Calculated properties

We ran ωB97X-D3(BJ) on gaseous Ta(NtBu)(OH)2 (name: (tert-butylimido)dihydroxotantalum) and found that its ZPE correction is 4.149 eV.
We ran ωB97X-D3(BJ) on gaseous IrCl2Br⁺ (quartet, cation of: bromodichloroiridium) (remark: a ground state's spin is unsure) and found that its ZPE correction is 0.097 eV.
We ran ωB97X-D3(BJ) on gaseous Mo(PMe3) (name: (trimethylphosphine)molybdenum) (remark: a ground state's spin is unsure) and found that its ZPE correction is 3.115 eV.
We ran ωB97X-D3(BJ) on gaseous CHF2CF2CH2F⁺ (doublet, cation of: 1,1,2,2,3-pentafluoropropane) and found that its ZPE correction is 1.751 eV.
We ran ωB97X-D3(BJ) on gaseous B(OEt)2⁺ (singlet, cation of: diethoxoboron) and found that its ZPE correction is 3.986 eV.
We ran ωB97X-D3(BJ) on gaseous WHCl2 (name: dichlorohydridotungsten) and found that its ZPE correction is 0.224 eV.
When gaseous LaI3 (name: lanthanum triiodide) is calculated with ωB97X-D3(BJ), the ZPE correction is 0.042 eV.
When gaseous MoF4Cl2⁺ (doublet, cation of: dichlorotetrafluoromolybdenum) is calculated with ωB97X-D3(BJ), the ZPE correction is 0.350 eV, the harmonic frequency of the softest vibrational mode is 99 1/cm and the highest harmonic vibrational frequency is 799 1/cm.
When gaseous MoCl2(NCMe)2 (name: bis(acetonitrile)dichloromolybdenum) is calculated with ωB97X-D3(BJ), the ZPE correction is 2.635 eV.
When gaseous V(NEtMe)3⁺ (doublet, rearranged, cation of: tris(ethylmethylamido)vanadium) is calculated with ωB97X-D3(BJ), the ZPE correction is 9.116 eV.
When gaseous Ga(NMe2)2 (name: bis(dimethylamido)gallium) is calculated with ωB97X-D3(BJ), the ZPE correction is 4.464 eV.
We ran ωB97X-D3(BJ) on gaseous GaMeF⁻ (singlet, anion of: fluoro(methyl)gallium) and found that its ZPE correction is 0.955 eV, its harmonic frequency of the softest vibrational mode is 73 1/cm and its highest harmonic vibrational frequency is 3077 1/cm.
We ran ωB97X-D3(BJ) on gaseous MoO2⁻ (quartet, anion of: molybdenum dioxide) and found that its ZPE correction is 0.130 eV.
We ran ωB97X-D3(BJ) on gaseous Si(OH)(OMe)2⁺ (singlet, cation of: hydroxodimethoxosilicon) and found that its ZPE correction is 2.764 eV.
When gaseous BiH (name: bismuth monohydride) is calculated with ωB97X-D3(BJ), the ZPE correction is 0.116 eV and the harmonic frequency ωe is 1863 1/cm.
We ran ωB97X-D3(BJ) on gaseous Ir(CO)2(NO)⁻ (doublet, anion of: dicarbonyl(nitrosyl)iridium) and found that its ZPE correction is 0.630 eV, its harmonic frequency of the softest vibrational mode is 59 1/cm and its highest harmonic vibrational frequency is 2043 1/cm.